Calculated properties

The (010) facet of Ni2Cu3Al5 [Cm] (thickness t = 4.0 Å) was studied in r2SCAN, where its mean density of states in a window of roughly ±0.2 eV centred on EF equals 0.469 states/eV per atom.
Within PBE, AuPt [P4/mmm] is found to have a mean density of states in a window of roughly ±0.2 eV centred on EF of 0.798 states/eV per atom and an average Fermi velocity of 5.164 10⁵ m/s.
Within PBE, the (001) surface of Ta [Im-3m] (8.3 Å film) is found to have a mean density of states in a window of roughly ±0.2 eV centred on EF of 0.841 states/eV per atom.
The (100) facet of Ni2InSb [Pmn2_1] (thickness t = 7.7 Å) was studied in PBEsol, where its mean density of states in a window of roughly ±0.2 eV centred on EF equals 0.530 states/eV per atom.